tetragonal GeSiTa2V2 (No. 99) | LAK | volume 15 Å³ per atom